With HSE06//r2SCAN+rVV10, we obtain for a rearranged form of amorphous Si3N4 with F and NH, after adsorbing 0.9 HF per nm² (1.16 nm² cell) (remark: a rebuilt layer, which a real surface needn't reach; one patch of a glass that a learned potential made) a shift of the vacuum level from the unmodified surface (against the potential deep in the slab) of -0.13 eV.
Calculations on GaAlAs2:Be (P-4m2, 12.5% of Ga sites, [Be] = 1.4×10²¹ cm⁻³) (ordered alloy, periodic array of neutral dopants, at the undoped r2SCAN lattice, no spin-orbit coupling) with DFT (r2SCAN) (remark: not checked against measurements) yield a shift on doping of the lowest level into which the conduction band edge splits of 0.061 eV, a spectral weight of the lowest level into which the conduction band edge splits of 50 %, a shift on doping of the second-lowest level into which the conduction band edge splits of 0.294 eV and a spectral weight of the second-lowest level into which the conduction band edge splits of 46 %.
Calculations on a Ga atom (bonded to 5 O at 1.89 to 1.99 Å) in amorphous Ga2O3 (defect-free, quenched sample 7) with LAK on r2SCAN geometries (remark: such values missed their lab check; a learned potential made the glass) yield a quadrupole coupling C_Q of ⁷¹Ga of 20.0 MHz.
Calculations on the reaction S(g) → S(surface) on rearranged bare-surface C54-TiSi2(001) with 5.1 S atoms per nm² adsorbed (1.57 nm² cell) with r2SCAN+rVV10 (remark: not checked against measurements; a rebuilt layer, which a real surface needn't reach) yield a mean reaction energy (from zero up to this coverage) of -5.24 eV.
Calculations on diffusion of interstitial gold in Ta2AlC (P6_3/mmc, no. 194) with DFT (r2SCAN) yield a magnetic moment of Au (in the lowest state) of 0 μB, a relaxation volume (in the lowest state) of 16.0 Å³, a shortest Au-Al distance (in the lowest state) of 2.31 Å and a shortest Au-Ta distance (in the lowest state) of 2.85 Å.
Calculations on a normal near-interfacial Si-Si bond (N added) in SiO2-on-Si(001) model 3 (1.6 Å into the Si from interface 1) with DFT (r2SCAN) (remark: one site in one model; shallow levels aren't counted; the defect moves or rebonds away from this site; its rebonding leaves an atom further out short of a bond) yield a stable charge with the Fermi level at the VBM of Si of 1 e and a stable charge with the Fermi level at the CBM of Si of -1 e.
With DFT (r2SCAN), we obtain for an O atom (bonded to 3 Ga; 3.71 Å from the defect) at interstitial H (charge -1; as a hydroxyl; nearest metals Ga at 2.4 Å, Zn at 2.5 Å, Zn at 2.7 Å, Ga at 3.2 Å and Ga at 3.2 Å) in amorphous Ga-Zn oxide (Ga:Zn = 2:1) (remark: such values missed their lab check; a learned potential made the glass; metals trap two of the electrons) a quadrupole coupling C_Q of ¹⁷O of 4.94 MHz and a field-gradient asymmetry η of 0.21.
With B3LYP-D4/C-PCM, we obtain for the third transition state in the aqueous cleavage of the Si-Ge bond of Si(OH)2-Ge on an edge of a ten-atom cage cut from silicon and capped with H, as on a (100) face, with Si elsewhere (a cluster model of SiGe) by OH⁻ (3 further explicit waters, etchant at 1 mol/L, associative path; at this point: H transfer) a Si-Ge distance (bond to the leaving group) of 4.225 Å and a magnitude of the imaginary frequency of 1435 cm-1.
Calculations on the gas-phase formation of WO(NH2)2F2 and HF from WO(NH2)F3 and NH3 by protonolysis with collision-limit rate theory on r2SCAN-D4//ωB97X-D3(BJ) (remark: the same calculation in ωB97M-V missed its lab check on rates; no saddle was found, and the real rate may be far lower) yield a log10 of an upper bound on the rate constant in cm³ molecule⁻¹ s⁻¹ (100 °C, high-pressure limit) of -17.2, a log10 of an upper bound on the rate constant in cm³ molecule⁻¹ s⁻¹ (200 °C, high-pressure limit) of -15.6, a log10 of an upper bound on the rate constant in cm³ molecule⁻¹ s⁻¹ (300 °C, high-pressure limit) of -14.6 and a log10 of an upper bound on the rate constant in cm³ molecule⁻¹ s⁻¹ (400 °C, high-pressure limit) of -13.8.
Calculations on an H atom (neighbours Zn at 1.64 Å (which has 4 O), In at 1.95 Å (5 O); nearest O at 2.60 and 2.64 Å; H at 2.12 Å) at an O vacancy holding two H (charge 0; as two H on metals; the missing O was bonded to 3 In and 1 Zn; nearest metals Zn at 2.3 Å, In at 2.3 Å, In at 2.4 Å, In at 2.5 Å and In at 3.0 Å) in amorphous In-Ga-Zn-O (In:Ga:Zn = 1:3:6) with LAK on r2SCAN geometries (remark: such values missed their lab check, which had only other elements; a learned potential made the glass) yield a quadrupole coupling C_Q of ²H of 0.054 MHz and a field-gradient asymmetry η of 0.46.
Calculations on a surface O atom (bonded to H and Sn, and to Ga of the adsorbate; donating an H bond to O; 0.1 Å above the adsorbate-free surface's top heavy atom) beside the adsorbed product of the step O-GaMe2* + H2O → O-GaMe(OH)* + CH4 (earlier: GaMe3 binds at O-H and loses Me as CH4) on hydroxylated SnO2(110) surface of rutile carrying 4.7 terminal plus 4.7 bridging OH per nm² (coverage 0.78 per nm²) with r2SCAN on r2SCAN+rVV10 geometries (remark: the product may have lower forms) yield a Bader charge of O (ground state) of -1.32 e and a Bader charge of O (with the core hole, counting its charge) of -0.84 e.
With DFT (r2SCAN), we obtain for a Si dangling bond (backed by two Si and one O) with added H near the interface of Al-doped HfO2/SiO2 on Si(001) (0.6 Å into the Si from interface 1, the upper (001) face of Si against SiO2) (remark: one site in one model; shallow levels aren't counted; a lower structure may be missing) a stable charge across the gap of Si of 0.00 e.
With DD-PBE0 on HSE06 geometries, we obtain for a lanthanum–niobium defect pair (La_Zr–Nb_Zr) in monoclinic zirconium dioxide (charge -1, spin 1/2, about C1 symmetry, nucleus: Nb with 7 O at 1.98 to 2.29 Å, part of the defect and with the most spin) a net spin on the atom (in its Voronoi cell) of 0.741 electrons.
Calculations on N substituting for O at the 180° domain wall on (010) in ferroelectric orthorhombic (Pca2_1) HfO2 (with the tetragonal pattern kept and the polar layers in register, at -2% biaxial strain across the polar axis, charge -1, defect at (0.25, 0.75, 0.25) of the non-polar parent's cell, 3-fold O site, one defect per 52 Å² of wall) with r2SCAN on r2SCAN+rVV10 geometries (remark: not checked against measurements; the wall slides freely from some places; the wall is held partway through a step, so it depends on the defects' spacing; uncorrected for its images' field, which can attract the wall) yield a binding energy to the wall (positive if they attract) of 0.304 eV.
With DD-RSH-CAM, we obtain for a substitutional arsenic impurity at the zinc site (As_Zn) in MgZn3Se4 (P-43m, no. 215) (an ordered alloy) a distance from the As atom to its nearest neighbour, Se (charge +3) of 2.35 Å, a displacement of the As atom from the lattice site (charge +3) of 0.03 Å, a distance from the As atom to its nearest neighbour, Se (charge +2) of 2.48 Å, a displacement of the As atom from the lattice site (charge +2) of 0.00 Å, a distance from the As atom to its nearest neighbour, Se (charge +1) of 2.58 Å and a displacement of the As atom from the lattice site (charge +1) of 0.01 Å.
With DFT (r2SCAN), we obtain for wurtzite AlN with Mg on 12.5% of the cation sites and Zr on 12.5% of the cation sites, with the dopants confined to every second basal plane (stress-free, Al36Mg6Zr6N48 cell, uniform polarization reversal through the layered hexagonal structure) (remark: the same calculation in r2SCAN+rVV10 missed its lab check; real films switch at far lower fields) an intrinsic coercive field from the path's steepest slope (forward) of 24.3 MV/cm and an intrinsic coercive field from the path's steepest slope (backward) of 23.8 MV/cm.